Simulation summary

Ga3Sn2 (R-3m)
functional: r²SCAN-L
mean density of states in a window of roughly ±0.2 eV centred on E$_F$: 0.441 states/eV per atom

Au$_7$Zn$_2$ (P$\bar{3}$1m)
functional: DFT (PBEsol)
enthalpy of formation: -0.09 eV/atom